Calculated properties

PET-OMAD-S+D3(BJ) (machine-learned potential) run on ordered AlP0.8As0.2(11-20) surface (R3m), 3.9 Å slab finished: specific surface energy = 1.1 J/m^2
vdW-DF-C09 run on RuCuAl4 (I422), (100) surface, 11.9 Å film (remark: doubtful: it includes the strain energy of another functional's geometry) finished: specific surface energy = 2.0 J/m^2
PW91 run on ordered Zr0.5Ti0.5Si0.5Ge0.5(100) surface (P21/m), 9.7 Å slab (remark: doubtful: it includes the strain energy of another functional's geometry) finished: specific surface energy = 1.8 J/m^2
PBE run on CuLiHBr(11-20) surface (R3m), 5.6 Å slab finished: specific surface energy = 0.1 J/m^2
r2SCAN run on Cu3Co(001) surface (C2/c), 7.0 Å slab (remark: doubtful: it includes the strain energy of another functional's geometry) finished: specific surface energy = 1.9 J/m^2
SevenNet-l3i5 (machine-learned potential) run on ordered AlP0.4As0.6(11-20) surface (R3m), 8.0 Å slab finished: specific surface energy = 0.7 J/m^2
PBEsol run on MoW2GeSi5(010) surface (Cm), 9.1 Å slab finished: specific surface energy = 2.4 J/m^2
r2SCAN+D4 run on Au2O3 (Fdd2), (010) surface, 12.8 Å film (remark: doubtful: it includes the strain energy of another functional's geometry) finished: specific surface energy = 1.6 J/m^2
PBE run on Ta2CrSi6 (C222), (001) surface, 12.9 Å film (remark: doubtful: it includes the strain energy of another functional's geometry) finished: specific surface energy = 2.2 J/m^2
PBE+D3(BJ) run on beta-Sn3N4(0001) surface, 8.6 Å slab (remark: doubtful: it includes the strain energy of another functional's geometry) finished: specific surface energy = 1.8 J/m^2
MS2 run on B1 MgS(001) surface, 10.4 Å slab (remark: doubtful: it includes the strain energy of another functional's geometry) finished: specific surface energy = 0.5 J/m^2
rigid-ion Morse (force field) run on ZnMg5O6(100) surface (C2/m), 6.3 Å slab finished: specific surface energy = 1.1 J/m^2
SevenNet-0 (machine-learned potential) run on LiAlO2 (P41212), (001) surface, 7.8 Å film finished: specific surface energy = 1.6 J/m^2
SevenNet-0 (machine-learned potential) run on Al3NiPt(11-20) surface (P3m1), 8.2 Å slab finished: specific surface energy = 1.1 J/m^2
PBE run on SnMn3(0001) surface (P63/mmc), 6.4 Å slab (remark: doubtful: it includes the strain energy of another functional's geometry) finished: specific surface energy = 1.7 J/m^2
TPSS run on AlSc2N3(100) surface (Cmc21), 16.0 Å slab (remark: doubtful: it includes the strain energy of another functional's geometry) finished: specific surface energy = 1.5 J/m^2
PBEsol run on Hg2As3I(001) surface (C2/c), 16.6 Å slab (remark: doubtful: it includes the strain energy of another functional's geometry) finished: specific surface energy = 0.5 J/m^2
PBE run on rock-salt TiN (Fm-3m), (001) surface, 8.4 Å film (remark: doubtful: it includes the strain energy of another functional's geometry) finished: specific surface energy = 1.2 J/m^2
LDA run on CdZn4Se5 (I-4m2), (100) surface, 8.0 Å film finished: specific surface energy = 0.5 J/m^2
PBEsol run on orthorhombic WP(001) surface, 9.3 Å slab finished: specific surface energy = 2.5 J/m^2
PET-OMAD-S (machine-learned potential) run on Zn2MgO3(11-20) surface (P3m1), 9.6 Å slab finished: specific surface energy = 1.2 J/m^2
r2SCAN run on FeNi(100) surface (C2/m), 12.4 Å slab (remark: doubtful: it includes the strain energy of another functional's geometry) finished: specific surface energy = 2.1 J/m^2
PBE run on rutile GeO2 (P42/mnm), (100) surface, 11.1 Å film (remark: doubtful: it includes the strain energy of another functional's geometry) finished: specific surface energy = 0.8 J/m^2
PBEsol run on Ag(111) surface, 14.4 Å slab (remark: doubtful: it includes the strain energy of another functional's geometry) finished: specific surface energy = 1.0 J/m^2; vs lab value: Ag (Fm-3m): mean surface energy 1.14 J/m² (crystal-vapour)